Calculated properties

| Formula | Case | Theory | Remark | Result |
|---|---|---|---|---|
| amorphous Ga-Zn oxide (Ga:Zn = 1:5) | Zn atom (bonded to 3 O; to 4 O without the defect; 1.83 Å from the defect) at an O vacancy (charge 0; the missing O was bonded to 1 Ga and 3 Zn; nearest metals Zn at 1.4 Å, Zn at 1.8 Å, Zn at 1.9 Å, Ga at 3.0 Å and Zn at 3.4 Å) | r²SCAN | not checked against measurements; a learned potential made the glass; includes a lasting rearrangement of the glass; with the core hole its sign may differ | initial-state Zn 1s binding energy relative to the average for zinc in the defect-free film 0.41 eV; Zn 1s binding energy shift without final-state effects, relative to the same atom in the absence of the defect 0.64 eV |
| amorphous In-Zn oxide (In:Zn = 1:5) | Zn atom (bonded to 4 O; 2.71 Å from the defect) at interstitial H (charge -1; as H on metal; nearest metals Zn at 1.7 Å, Zn at 1.8 Å, Zn at 2.2 Å, Zn at 2.7 Å and Zn at 2.7 Å) | r²SCAN | not checked against measurements; a learned potential made the glass; usually not the lowest form at this charge; without the cell's charged background, about 0.2 eV higher per unit of positive charge; with the core hole its sign may differ | initial-state Zn 1s binding energy relative to the average for zinc in the defect-free film -0.01 eV; Zn 1s binding energy shift without final-state effects, relative to the same atom in the absence of the defect -0.18 eV |
| amorphous In-Zn-O with In:Zn = 1:2 | Zn atom (bonded to 4 O; 3.47 Å from the defect) at an O vacancy with two H 4.3 Å away (charge 0; as two H on metals; the missing O was bonded to 4 In; the metals nearest to the vacant site are In at 2.2 Å, In at 2.7 Å, In at 2.7 Å, In at 2.9 Å and Zn at 3.0 Å) | r²SCAN | not checked against measurements; a learned potential made the glass; includes a lasting rearrangement of the glass; with the core hole its sign may differ | initial-state Zn 1s binding energy relative to the average for zinc in the defect-free film 0.02 eV; Zn 1s binding energy shift without final-state effects, relative to the same atom in the absence of the defect 0.03 eV |
| amorphous Ga-Zn-O with Ga:Zn = 1:2 | Zn atom (bonded to 5 O; to 4 O without the defect; 2.61 Å from the defect) at interstitial H (charge +1; as a hydroxyl; nearest metals Ga at 2.4 Å, Zn at 2.5 Å, Zn at 2.6 Å, Zn at 2.8 Å and Ga at 2.9 Å) | r²SCAN | not checked against measurements; a learned potential made the glass; includes a lasting rearrangement of the glass; without the cell's charged background, about 0.2 eV higher per unit of positive charge; with the core hole its sign may differ | initial-state Zn 1s binding energy relative to the average for zinc in the defect-free film -0.10 eV; Zn 1s binding energy shift without final-state effects, relative to the same atom in the absence of the defect 0.12 eV |
| amorphous multicomponent oxide with In, Ga and Zn cations in a mole ratio of 2:1:3 | Zn atom (neighbours O at 1.94, 1.96, 2.01 and 2.10 Å; nearest metal Zn at 2.90 Å; 2.44 Å from the defect) at interstitial H (charge +1; as a hydroxyl; nearest metals Zn at 2.4 Å, Zn at 2.4 Å, In at 2.5 Å, In at 2.6 Å and In at 2.7 Å) | r²SCAN | not checked against measurements; a learned potential made the glass; without the cell's charged background, about 0.2 eV higher per unit of positive charge; with the core hole its sign may differ | initial-state Zn 1s binding energy relative to the average for zinc in the defect-free film 0.33 eV; Zn 1s binding energy shift without final-state effects, relative to the same atom in the absence of the defect 0.36 eV |
| amorphous In-Zn oxide (In:Zn = 1:3) | Zn atom (neighbours O at 1.86, 1.93, 2.01 and 2.48 Å; nearest metal Zn at 2.79 Å), defect-free, quenched sample 7 | r²SCAN | not checked against measurements; a learned potential made the glass | initial-state Zn 1s binding energy relative to the average for zinc in the defect-free film 0.74 eV |